Ni3V2O8 (Cmce), neutral vacant nickel site (Va_Ni), 4a site (0, 0, 0), Ni-rich conditions
functional: r²SCAN+U
formation energy E_f: 5.0 eV

HgZn2Se3 (Cc), neutral Se vacancy, site 4a at 0.14 0.09 0.4, Se-rich
functional: r²SCAN+rVV10
formation energy E_f: 2.0 eV

C10H14Cl4CoN4 (C2/c), neutral N vacancy, site 8f at 0.17 0.38 0.96, N-rich
functional: r²SCAN+rVV10
formation energy E_f: 4.1 eV

La2O2(O2) (C2/m), neutral vacant oxygen site (Va_O), under O-rich conditions, 4i site with fractional coordinates 0.43, 0, 0.57
functional: r2SCAN
formation energy E_f: 0.7 eV

AgCuF3 (P-1), neutral vacant fluorine site (Va_F), under F-rich conditions, 2i site with fractional coordinates 0.19, 0.27, 0.96
functional: r2SCAN
formation energy E_f: 3.6 eV

Cu2GaAlO4 (P-3m1), neutral vacant gallium site (Va_Ga), gallium chemical potential at its upper limit
functional: r2SCAN
formation energy E_f: 5.8 eV

CeIrAl (Pnma), neutral vacant iridium site (Va_Ir), iridium chemical potential at its upper limit
functional: r2SCAN
formation energy E_f: 2.8 eV

D03 Ta3W (Fm-3m), neutral vacant tantalum site (Va_Ta), 4a site (0, 0, 0), Ta-rich conditions
functional: r2SCAN
formation energy E_f: 2.8 eV